- a free-standing (11-20) film of 10 cation layers cut from wurtzite (P63mc) AlN, with 1 HF taken up on each face per 27 Å² cell: r2SCAN+rVV10 (remark: not checked against measurements) avg. cation Bader charge, cation layer no. 1 from surface, avg. of both faces 2.40 e, avg. cation Bader charge, cation layer no. 2 from surface, avg. of both faces 2.42 e, avg. cation Bader charge, cation layer no. 3 from surface, avg. of both faces 2.41 e, avg. cation Bader charge, cation layer no. 4 from surface, avg. of both faces 2.42 e, avg. cation Bader charge, cation layer no. 5 from surface, avg. of both faces 2.42 e
- amorphous InGaZnO4 surface with 6.9 OH groups per nm², band of the O-H stretch of OH bonded to two Zn (the lower in wavenumber of 2 such; one mode per cell), A_cell = 1.2 nm²: rev-vdW-DF2 (remark: such values missed their lab check in r2SCAN+rVV10; one small patch, and a learned potential made the glass) ω_harm 3503 1/cm
- reaction HfCl* + H* → Hf* + HCl* on Si-terminated HfSi(210) (axes b < c < a): optB88-vdW//rev-vdW-DF2 (remark: the same calculation in rev-vdW-DF2 missed its lab check; freeing the products takes more than this barrier; no saddle, and the path may rise further; a reactant or product has no intact minimum) peak energy of the proposed reaction pathway with respect to the separately adsorbed reactants 2.62 eV
- hydroxylated α-cristobalite SiO2(101) with 4.9 single silanols per nm², reaction O-AlEt2* + H2O → O-AlEt(OH)* + C2H6 (co-reactant's ligand exchange; following O-H* + AlEt3 → O-AlEt2* + C2H6; the grafted Al is bonded to one O and one OH of the surface), lateral cell area of 1.63 nm²: RPBE//r2SCAN+rVV10 (remark: not checked against measurements) adsorption energy prior to reaction, negative for binding -0.63 eV, reaction energy with both reactants and products at infinite separation -1.31 eV, energy of the separated products relative to the separated reactants, at the best site found -2.00 eV, energy of reaction from isolated reactants to adsorbed products, before any product desorbs -1.17 eV, ΔE_des of the gaseous product -0.14 eV
- aqueous conversion of [Ru(HO2)(OH)3(H2O)2] (octahedral, triplet, ligand bound by 1 O, protonated at O) to [Ru(HO2)(OH)3(H2O)2] (octahedral, singlet, ligand bound by 1 O, protonated at O), ligand, in any protonation state: peroxide: PBE0-D3(BJ)/SMD//B3LYP-D4 with no outer waters (remark: not checked against measurements) standard Gibbs free energy change at 25 °C 18.7 kJ/mol
- an O vacancy near the interface of amorphous Al2O3 on bixbyite In2O3(001), 1.1 Å into the amorphous Al2O3 from interface 2, total charge 0, reaction: the O vacancy + H2 → 2 H on its cations: r2SCAN+rVV10 (remark: one path at one site in one model; an end point may not be fully relaxed; may include a change elsewhere in the stack; not checked against measurements) energy change of the reaction (products minus reactants) -1.21 eV
- amorphous indium gallium zinc oxide with an atomic ratio of In:Ga:Zn = 3:1:1, O atom (bonded to 3 In and 1 Ga at 1.99 to 2.28 Å), defect-free quenched configuration #2: LAK on r2SCAN geometries (remark: such values missed their lab check; a learned potential made the glass) ¹⁷O QCC (C_Q) 1.87 MHz
- Cu2O(100) with 5.6 bridging OH per nm² (a model of copper's native oxide), reaction HfCl4 → HfCl3* + Cl* at a full inhibitor layer of 3-hexyne (bound by hexyne + H* → C6H11*; 2.8 per nm²), less one molecule per cell,, 1.43 nm² cell, gas at 10 Pa: transition-state theory on optB88-vdW//r2SCAN+rVV10 (remark: not checked against measurements; from a constrained structure, not a true saddle; with estimated vibrations) log10(k/s⁻¹) from the adsorbed state at 250 °C 11.1
- ZnO, vacancy–H defect pair (V_Zn–H_i), q = -1: DFT-r2SCAN (remark: such values missed their lab check, which had only other elements) mean initial-state Zn 2p binding energy shift of 3 atoms at 2.9 Å from the defect centre, relative to the pristine crystal -0.06 eV, ΔEB(Zn 2p) w.r.t. perfect bulk (initial-state approx., 1 atom, 3.1 Å from defect center) -0.58 eV, mean initial-state Zn 2p binding energy shift of 2 atoms at 3.2 Å from the defect centre, relative to the pristine crystal -0.62 eV, mean initial-state Zn 2p binding energy shift of 2 atoms at 3.4 Å from the defect centre, relative to the pristine crystal -0.65 eV, mean initial-state Zn 2p binding energy shift of 2 atoms at 3.6 Å from the defect centre, relative to the pristine crystal -0.65 eV
- hydrogen-free silicon oxycarbide glass with 9 atomic percent carbon (simulated as Si42C10O64), reaction Si-O + HCl → Si-Cl + H-O of one molecule with one Si-O bond, one bond chosen for a low TS, 1.7 Å long, coordination 3 O + 1 C at the attacked Si and 2 Si at the leaving O, angle at that O 125°: r2SCAN on r2SCAN+rVV10 geometries (remark: not checked against measurements; the glass is a bond-switching model) energy of the molecular precursor state relative to the gas-phase molecule plus the empty glass -0.23 eV
- Nb2N [P-31m, No. 162], diffusion of interstitial Ag: DFT-r2SCAN Bader charge on Ag at the saddle point -0.70 e, magnetic moment of Ag at the transition state 0.0 μ_B, defect relaxation volume in the saddle-point configuration 18.4 Å^3, shortest Ag-Nb interatomic distance at the saddle point 2.33 angstrom, shortest Ag-N interatomic distance at the saddle point 2.74 angstrom
- gas-phase dissociative electron attachment e⁻ + Ge(allyl)Cl3 → GeCl3 + allyl⁻: ωB97M-V//ωB97X-D3(BJ) (remark: not checked against measurements) reaction threshold energy from thermochemistry at 0 K 2.18 eV
- amorphous indium gallium zinc oxide with an atomic ratio of In:Ga:Zn = 4:1:1, O atom (neighbours Ga at 1.82 Å (which has 4 O), In at 2.11 Å (6 O), In at 2.34 Å (6 O)), defect-free quenched configuration #3: DFT-r2SCAN (remark: not checked against measurements; a learned potential made the glass) O 1s binding energy shift in the initial-state approximation, relative to the O mean in the pristine film -0.23 eV
- CH2NH* dissociation to CH2N* + H* at the (110) surface of molybdenum: RPBE//rev-vdW-DF2 reaction barrier measured from the adsorbed reactant 0.96 eV, ETS − E(gas-phase reactant) -0.81 eV
- amorphous In-Ga-Zn oxide (In:Ga:Zn = 1:3:6), O atom (neighbours Ga at 1.85 Å (which has 3 O), Ga at 1.88 Å (4 O), Zn at 1.98 Å (5 O); 2.97 Å from the defect) at an O vacancy (charge +1; the missing O was bonded to 1 In, 1 Ga and 1 Zn; nearest metals Ga at 2.1 Å, In at 2.1 Å, Zn at 2.5 Å, Zn at 3.2 Å and Ga at 3.4 Å): HSE06 on r2SCAN geometries (remark: a learned potential made the glass; this form is never the stable one in HSE06) s-channel spin population in the atom's projector augmented-wave sphere 0.008 electrons, on-site p spin magnetisation within the PAW radius 0.053 electrons
- gas-phase electron-impact dissociative ionization IrO2 + e⁻ → O⁺ + IrO + 2e⁻: CCSD(T)//ωB97X-D3(BJ) (remark: not checked against measurements; some of this molecule's thresholds have a large triples correction; includes a large, rough spin-orbit shift; a ground state's spin is unsure) reaction threshold energy from thermochemistry at 0 K 19.23 eV